First-principles data

DFT-HSE06 run on trigonal ordered Ga0.25Al0.75Sb (P3m1, no. 156), germanium incorporated on the gallium sublattice (Ge_Ga), 1-in-4 replacement finished: calculated width of the largest electronic gap close to E_F = 0.259 eV, calculated occupied-unoccupied gap = 0.000 eV